Calculated properties

Compound  Space group  System  Functional  Result
rhombohedral ordered Mg0.5Zn0.5O  R3m, No. 160  neutral vacant Zn site (site 1 of 2), 32-site supercell  GGA-PBE  cell spin magnetic moment 2.001 μB; largest on-site spin moment 0.369 μB
orthorhombic VHf2NbO8  C222, No. 21  -  GGA-PBEsol  magnetization M 0.2 μB/atom